| Formula | Space group | System | Method | Remark | Result |
|---|---|---|---|---|---|
| amorphous In-Ga-Zn oxide (In:Ga:Zn = 2:2:1) | - | In atom (bonded to 5 O; 3.65 Å from the defect) at interstitial H (charge -1; as H on metal; nearest metals Zn at 1.6 Å, In at 2.3 Å, In at 2.6 Å, Ga at 3.4 Å and In at 3.6 Å) | LAK on r²SCAN geometries | such values missed their lab check, which had only other elements; a learned potential made the glass; usually not the lowest form at this charge | C_Q(¹¹⁵In) -155 MHz |
| amorphous HfO2 film with TiN(001) top and bottom electrodes and 5.2 × 10¹⁴ cm⁻² of extra oxygen | - | O atom (bonded to 1 Ti at 1.73 Å and 1 Hf at 2.22 Å with an angle of 134°; 2.1 Å into the amorphous HfO2 from the electrode's outer plane) in a stack | r²SCAN ΔSCF | atoms' shifts narrowly missed their lab check; one small model of the interface; the stack has a lower, rebuilt form; the oxide's binding energies are probably too high | O 1s binding energy relative to the Fermi level, calibrated to one measured line 529.42 eV |
| Y-doped wurtzite GaN with Y on 25% of cation sites | - | σ = 0, single SQS configuration, Ga36Y12N48 | DFT (LDA) | not checked against measurements | basal-plane static dielectric constant at fixed strain 11.37; static dielectric constant along c at fixed strain 14.09 |
| amorphous In-Ga-Zn oxide (In:Ga:Zn = 4:2:3) | - | O atom (bonded to 1 In, 1 Ga and 1 Zn; to 2 In, 1 Ga and 1 Zn without the defect; 2.60 Å from the defect) at an O vacancy (charge +2; the missing O was bonded to 1 In, 1 Ga and 1 Zn; nearest metals Zn at 2.2 Å, In at 2.2 Å, Ga at 2.3 Å, Zn at 3.3 Å and In at 3.4 Å) | DFT (r2SCAN) | not checked against measurements; a learned potential made the glass; without the cell's charged background, about 0.2 eV higher per unit of positive charge; with the core hole its sign may differ | initial-state contribution to the O 1s binding energy shift from the average over O atoms in the defect-free film 0.33 eV; initial-state ΔBE(O 1s) vs. the same atom without the defect -0.18 eV |
| Ni on Se's site in free-standing monolayer 2H-WSe2 | - | - | r²SCAN+rVV10 | - | ground-state charge for electron chemical potential at midgap 0.00 e |
| wurtzite gallium nitride | - | O_{i}, in the lowest-lying minimum on its diffusion path | DFT (PBEsol) | a rival form or path lies close; not checked against measurements | relaxation volume of the defect with charge 0 10.5 Å^3 |
| indium gallium zinc oxide (ZnInGaO4) | R3m, No. 160 | Be_{In} | hybrid DFT (HSE06) | not checked against measurements | lowest charge state that is stable -1 e |
| a-InGaZnO (In:Ga:Zn = 2:1:3) | - | O atom (bonded to 1 In and 3 Zn; 3.27 Å from the defect) at an O vacancy holding one H (charge -1; as H on metal; the missing O was bonded to 1 In and 2 Zn; nearest metals Zn at 1.9 Å, Zn at 2.2 Å, In at 2.4 Å, In at 2.8 Å and Zn at 3.1 Å) | DFT (r2SCAN) | not checked against measurements; a learned potential made the glass; it may ionize in a larger cell; metals trap two of the electrons, and in HSE06 such forms are almost never as stable as charge +1; without the cell's charged background, about 0.2 eV higher per unit of positive charge; with the core hole its sign may differ | initial-state contribution to the O 1s binding energy shift from the average over O atoms in the defect-free film 0.09 eV; initial-state ΔBE(O 1s) vs. the same atom without the defect 0.10 eV |